compound & space group & case & method & remark & energy relative to the Pm-3m structure [meV/atom] \\
\hline
tetragonal BaTiO3 & P4mm & - & DFT-PBEsol & doubtful: it includes the strain energy of another functional's geometry & -3.11 \\
CsPbCl₃ & Amm2 & - & PET-OMat-S (machine-learned potential) & - & -11.45 \\
Bi & P63/mmc & - & SevenNet-l3i5 (machine-learned potential) & - & 80.97 \\
Sb & Cmmm & - & PET-OMat-S (machine-learned potential) & - & 0.50 \\
N-phase NaNbO₃ & - & - & DFT-PBEsol & - & -22.73 \\
YAlO₃ & R3̄c & - & DFT-PBEsol & - & -102.4 \\
As & Im-3m & - & CHGNet 0.3.0 (machine-learned potential) & doubtful: it includes the strain energy of another functional's geometry & 294.0 \\
Ni₃Fe & Fm3̄m & - & SevenNet-l3i5 (machine-learned potential) & - & 86.80 \\
RhGe & P63mc & - & DFT-PBEsol & doubtful: it includes the strain energy of another functional's geometry & 434.9 \\
CsPbF₃ & Amm2 & - & DFT (LDA) & doubtful: it includes the strain energy of another functional's geometry & -9.57 \\
cubic ReO₃ & Pm3̄m & started as R-3c & DFT-PBEsol & - & -4.28 \\
BiGaO₃ & R3̄c & - & SevenNet-l3i5 (machine-learned potential) & - & -138.1 \\
SrTiO₃ & P4mm & - & PBEsol+U & - & 0.00 \\
CsPbBr3 & Amm2 & - & RPBE & doubtful: it includes the strain energy of another functional's geometry & -6.19 \\
PbSnO₃ & P4mm & - & DFT-PBE & - & -22.63 \\
rhombohedral KNbO₃ & - & - & RPBE & - & -29.22 \\